Computed values

Within TASK on r2SCAN+rVV10 geometries, 2H-MoTe2 (space group P63/mmc) with C replacing 2.08% of the Te atoms (5.4×10²⁰ cm⁻³) (layered bulk, neutral dopants in a periodic supercell, undoped r2SCAN+rVV10 lattice parameters, without SOC) (remark: not checked against measurements) is found to have a conduction band edge shift ΔE_c on doping (lowest split level) of -0.322 eV, a spectral weight of the lowest CBM-derived level of 16 %, a shift of the second-lowest split CBM level upon doping of 0.004 eV, a CB-edge spectral weight in the 2nd-lowest split level of 10 %, a doping-induced conduction band edge shift ΔE_c for the third split level from the bottom of 0.069 eV and a spectral weight of the third-lowest level into which the conduction band edge splits of 58 %.
Tl-substituted 4H-SiC (P63mc, 2.78% of C atoms replaced, dopant density 1.3×10²¹ cm⁻³) (dopants: neutral and periodic, site: hexagonal, neighbors: 4 Si, lattice: undoped r2SCAN, site symmetry: 3m, SOC: off) was studied in LAK on r2SCAN geometries (remark: not checked against measurements; another form is close in energy, and other methods may prefer it), where its majority-spin energy shift due to doping of the lowest-lying state of the split conduction band bottom equals -0.123 eV, its spectral weight of the lowest majority-spin level of the split conduction band minimum equals 58 %, its doping-induced conduction band edge shift ΔE_c for the second split level from the bottom (majority spin) equals 0.111 eV and its percentage spectral weight of the second-lowest split CBM level, majority-spin channel equals 26 %.